Simulation summary

formula  system  theory  remark  initial-state Zn 1s binding-energy shift (relative to its element's mean in the defect-free film) [eV]  initial-state Zn 1s binding-energy shift (relative to the same atom without the defect) [eV]
amorphous oxide of Ga and Zn in the atomic ratio 1:5  Zn atom (bonded to 4 O; 3.26 Å from the defect) at interstitial H (charge -1; as a hydroxyl; nearest metals Ga at 2.4 Å, Zn at 2.4 Å, Zn at 2.8 Å, Zn at 3.0 Å and Zn at 3.1 Å)  r2SCAN meta-GGA  not checked against measurements; a learned potential made the glass; metals trap two of the electrons, and in HSE06 such forms are almost never as stable as charge +1; includes a lasting rearrangement of the glass; without the cell's charged background, about 0.2 eV higher per unit of positive charge; with the core hole its sign may differ  0.01  0.03